First-principles data

At the PBE level, neutral interstitial H (H_i) in Ruddlesden–Popper Li2SrNb2O7 (space group Cmcm, orthorhombic) (24-atom supercell) (remark: doubtful) shows a cell spin magnetic moment of 0.250 Bohr magnetons and a largest on-site spin moment of 0.036 Bohr magnetons.
At the PBEsol level, V substituting for Si (next to 3 N and 1 O) in BaSi6N8O (space group Cm) (1 in 12) (remark: doubtful: it relaxed to a cell whose proportions differ from the given one's by over 8%) shows a cell spin magnetic moment of 0.999 Bohr magnetons and a largest on-site spin moment of 0.899 Bohr magnetons.
At the PBEsol level, a neutral Mg vacancy in Mg2SiO4 (space group Fd-3m) (56-atom cell) shows a cell spin magnetic moment of 2 Bohr magnetons and a largest on-site spin moment of 0.173 Bohr magnetons.
According to PBE, N substituting for O (next to 1 Hf, 1 Ti and 1 V) in Hf2TiVO8 (space group Cm) (12.5% N) has a cell spin magnetic moment of 0.000 Bohr magnetons and a largest on-site spin moment of 0.000 Bohr magnetons.
At the PBEsol level, a neutral missing Zn atom (v_Zn) in ZnSiO3 (space group P-1, triclinic) (30-atom supercell) (remark: doubtful: the moment doesn't fit the electron count, so bands are partly filled on this k-mesh) shows a cell spin magnetic moment of 1.169 Bohr magnetons and a largest on-site spin moment of 0.151 Bohr magnetons.
At the LDA level, a neutral missing B atom (v_B) in GaBN2 (space group P3m1, trigonal) (36-atom supercell) (remark: doubtful: the moment doesn't fit the electron count, so bands are partly filled on this k-mesh) shows a cell spin magnetic moment of 1.889 Bohr magnetons and a largest on-site spin moment of 0.469 Bohr magnetons.
According to PBE, Se on the I site (Se_I) in a sheet of HfNI (1-in-8 replacement) (remark: doubtful) has a cell spin magnetic moment of 0.245 Bohr magnetons and a largest on-site spin moment of 0.038 Bohr magnetons.
At the PBE level, P on the O site (P_O) (site 2 of 4) in HfZrTi2O8 (space group Cmm2, orthorhombic) (P doping level: 6.25%) shows a cell spin magnetic moment of 1 Bohr magnetons and a largest on-site spin moment of 0.795 Bohr magnetons.
At the PBEsol level, Te on the I site (Te_I) in Cs3RbBr2I2 (space group R-3m, rhombohedral) (1-in-8 replacement) shows a cell spin magnetic moment of 1 Bohr magnetons.
At the r2SCAN level, a neutral missing In atom (v_In) (site 1 of 2) in c-In2O3 (40-atom supercell) shows a cell spin magnetic moment of 3 Bohr magnetons and a largest on-site spin moment of 0.479 Bohr magnetons.
At the LDA level, a neutral missing Al atom (v_Al) (site 2 of 2) in ordered In0.25Al0.75As (space group P-4m2, tetragonal) (32-atom supercell) (remark: doubtful) shows a cell spin magnetic moment of 0.002 Bohr magnetons and a largest on-site spin moment of 0.000 Bohr magnetons.
At the r2SCAN level, neutral interstitial H (H_i) in Ba2F2BrCl (space group P4mm, tetragonal) (24-atom supercell) shows a cell spin magnetic moment of 1 Bohr magnetons and a largest on-site spin moment of 0.341 Bohr magnetons.
At the PBE level, Cr on the Mn site (Cr_Mn) (site 1 of 2) in triclinic Mn4Al11 (1-in-8 replacement) (remark: doubtful: the moment doesn't fit the electron count, so bands are partly filled on this k-mesh) shows a cell spin magnetic moment of 3.114 Bohr magnetons and a largest on-site spin moment of 1.211 Bohr magnetons.
According to SCAN, Zn on the Al site (Zn_Al) in MgInAlO4 (space group Imma, orthorhombic) (1-in-4 replacement) has a cell spin magnetic moment of 1 Bohr magnetons and a largest on-site spin moment of 0.128 Bohr magnetons.
According to PBE, a neutral missing Li atom (v_Li) in Li2O (space group R-3m, rhombohedral) (biaxially strained by +1.6% in the (111) plane, cell of 24 atoms) (remark: doubtful) has a cell spin magnetic moment of 0.437 Bohr magnetons and a largest on-site spin moment of 0.105 Bohr magnetons.
According to HSE06, In on the Cd site (In_Cd) in PbCdI4 (space group P3m1, trigonal) (1-in-4 replacement) (remark: doubtful) has a cell spin magnetic moment of 0.500 Bohr magnetons and a largest on-site spin moment of 0.167 Bohr magnetons.
At the LAK level, C on the N site (C_N) (next to 5 Sc and 1 Y) in Y2Sc2InN5 (space group I4/mmm, tetragonal) (C doping level: 20%) (remark: doubtful: the moment doesn't fit the electron count, so bands are partly filled on this k-mesh) shows a cell spin magnetic moment of 0.558 Bohr magnetons and a largest on-site spin moment of 0.203 Bohr magnetons.
According to HSE06, a neutral P interstitial (P_i) in wurtzite InP (36-atom supercell) has a cell spin magnetic moment of 1 Bohr magnetons and a largest on-site spin moment of 0.174 Bohr magnetons.
At the PBEsol+D3(BJ) level, a neutral Cu-on-Mg antisite (Cu_Mg) in MgCu2O4 (space group C2/c, monoclinic) (28-atom supercell) shows a cell spin magnetic moment of 0.999 Bohr magnetons and a largest on-site spin moment of 0.470 Bohr magnetons.
At the LDA level, a neutral Ga-on-P antisite (Ga_P) (site 3 of 4) in Ga3Al2P4As (space group Cm, monoclinic) (30-atom supercell) (remark: doubtful: the moment doesn't fit the electron count, so bands are partly filled on this k-mesh) shows a cell spin magnetic moment of 0.518 Bohr magnetons and a largest on-site spin moment of 0.166 Bohr magnetons.
At the PBEsol level, Cr on the Ni site (Cr_Ni) (site 3 of 3) in Rb4Pd3Ni3S8 (space group C2, monoclinic) (1-in-6 replacement) shows a cell spin magnetic moment of 4 Bohr magnetons and a largest on-site spin moment of 3.449 Bohr magnetons.
At the PBEsol level, Sb on the S site (Sb_S) in ordered ZnS0.5Se0.5 (space group R3m, rhombohedral) (1-in-7 replacement) shows a cell spin magnetic moment of 0.986 Bohr magnetons and a largest on-site spin moment of 0.200 Bohr magnetons.
At the PBE+D3(BJ) level, Se on the I site (Se_I) (site 3 of 6) in 6H-CdI2 (space group P3m1, trigonal) (Se doping level: 16.7%) shows a cell spin magnetic moment of 1 Bohr magnetons and a largest on-site spin moment of 0.432 Bohr magnetons.
According to LDA, a neutral missing In atom (v_In) (site 1 of 4) in In4Te2SeS (space group P3m1, trigonal) (32-atom supercell) (remark: doubtful) has a cell spin magnetic moment of 0.424 Bohr magnetons and a largest on-site spin moment of 0.041 Bohr magnetons.
At the PBE+D3(BJ) level, Cl on the S site (Cl_S) (site 2 of 3) in HfSnS3Se (space group P3m1, trigonal) (1-in-12 replacement) (remark: doubtful) shows a cell spin magnetic moment of 0.331 Bohr magnetons and a largest on-site spin moment of 0.048 Bohr magnetons.
According to HSE06, Cu on the Zn site (Cu_Zn) in 2H-ZnSe (8.33% Cu doping, +2% biaxial strain in the (0001) plane) (remark: doubtful) has a cell spin magnetic moment of 0.500 Bohr magnetons and a largest on-site spin moment of 0.121 Bohr magnetons.
According to r2SCAN, Mg on the Li site (Mg_Li) in Li2CdMn3O8 (space group R-3m, rhombohedral) (1-in-4 replacement) has a cell spin magnetic moment of 19 Bohr magnetons and a largest on-site spin moment of 2.729 Bohr magnetons.
At the r2SCAN level, As on the Te site (As_Te) in Ga2S2Te (space group I41md, tetragonal) (As doping level: 25%) shows a cell spin magnetic moment of 1 Bohr magnetons and a largest on-site spin moment of 0.359 Bohr magnetons.
At the PBE level, a neutral Co vacancy in LiCoF4 (space group P21/c) (36-atom cell) (remark: not the ground state; doubtful) shows a cell spin magnetic moment of 11 Bohr magnetons.
According to r2SCAN+D3(BJ), a neutral missing Sb atom (v_Sb) in zinc blende InSb (space group F-43m, cubic) (32-atom supercell) (remark: doubtful: the moment doesn't fit the electron count, so bands are partly filled on this k-mesh) has a cell spin magnetic moment of 0.750 Bohr magnetons and a largest on-site spin moment of 0.080 Bohr magnetons.
At the HSE06 level, P substituting for Se (site 4 of 4) in WMo3S4Se4 (space group P3m1) (25% P) (remark: doubtful) shows a cell spin magnetic moment of 0.138 Bohr magnetons and a largest on-site spin moment of 0.086 Bohr magnetons.
At the r2SCAN level, W on the Nb site (W_Nb) in YNbO4 (space group P2/c, monoclinic) (1-in-4 replacement) shows a cell spin magnetic moment of 1 Bohr magnetons and a largest on-site spin moment of 0.707 Bohr magnetons.